Simulation summary

| crystal | space group | case | functional | remark | result |
|---|---|---|---|---|---|
| GeSi13 | Cm | -1.6% uniaxial strain along [010] | HSE06@PBE | - | calculated Eg 0.96 eV |
| Lu₂TeS | R3̄m, No. 166 | - | DFT-HSE06 | - | calculated Eg 0.00 eV |
| NaIBr2 | R-3m | - | PBEsol+D3 | doubtful: it relaxed to a cell whose proportions differ from the given one's by over 8%; without LO-TO splitting | top zone-centre optical mode 195 1/cm |
| GaScRbF₇ | Imma, No. 74 | - | mBEEF | doubtful: it includes the strain energy of another functional's geometry | energy relative to the ordered Amm2 structure -12.40 meV per atom |